DFT results

BF3 on the clean, siloxane-closed (0001) surface of α-quartz SiO2, molecular adsorption, coverage 0.70 nm⁻² by HSE06-D3//r2SCAN+rVV10 (remark: not checked against measurements) => E_ads (negative for stable adsorption) -0.24 eV
octafluorocyclobutane adsorbed on Si(100)-(2×1), with one H on each dimer atom, molecular adsorption, coverage 0.85 nm⁻² by RPBE-D3//r2SCAN+rVV10 (remark: not checked against measurements) => E_ads (negative for stable adsorption) -0.15 eV
Mn(EtCp)2 adsorbed on hydroxylated α-Al2O3(0001), with 15.3 bridging OH per nm², molecular adsorption, coverage 0.73 nm⁻² by rev-vdW-DF2//r2SCAN+rVV10 (remark: not checked against measurements) => E_ads (negative for stable adsorption) -0.88 eV
PH3 adsorbed on the fluorinated m-HfO2(-111) surface with a surface F density of 18.3 nm⁻², molecular adsorption, coverage 0.76 nm⁻² by RPA@PBEsol//r2SCAN+rVV10 (remark: not checked against measurements; the surface is metastable, as it has a lower form; a bond of the surface opens) => E_ads (negative for stable adsorption) -0.62 eV
adsorbed HN(CH3)2 on Co/Si-terminated CoSi2(110) by r2SCAN+rVV10//rev-vdW-DF2 (remark: the same calculation in rev-vdW-DF2 missed its lab check) => adsorption energy (negative values indicate binding) -1.38 eV, reaction energy to form it from the gases CH4, NH3 and H2 0.74 eV
MoO3 adsorbed on Mo(321) by RPBE//rev-vdW-DF2 (remark: the same calculation in rev-vdW-DF2 missed its lab check) => adsorption energy (negative values indicate binding) -5.88 eV, formation energy relative to Mo(s), H2O(g) and H2(g) -3.34 eV
PhSH adsorbed on amorphous Si3N4 with 4.3 NH2 and 4.3 NH per nm², molecular adsorption, coverage 0.86 nm⁻² by r2SCAN+rVV10 (remark: not checked against measurements; one small patch, and a learned potential made the glass; the surface is metastable, as it has a lower form) => E_ads (negative for stable adsorption) -0.82 eV